Simulation summary

GeSiCS, 2D form by PBEsol (remark: doubtful) → EA 3.3 eV